First-principles data

When (dimethylamino)dimethyl(3,3,3-trifluoropropyl)silane adsorbed on bare tungsten(110) (A = 1.13 nm² per cell) is calculated with optB88-vdW//r2SCAN+rVV10 (remark: not checked against measurements), the molecular ΔE_ads (negative for binding) is -1.30 eV. When gaseous SnCl4(NHMe2)⁺ (doublet, in loosely held pieces, cation of: tetrachloro(dimethylamine)tin) is calculated with ωB97X-D3(BJ), the zero-point energy is 2.634 eV.